| compound | symmetry | functional | permittivity at 633 nm (ε1) | permittivity at 633 nm (ε2) |
|---|---|---|---|---|
| Ca2Ag3Al5 | P-4m2 | r2SCAN | -6.5 | 28 |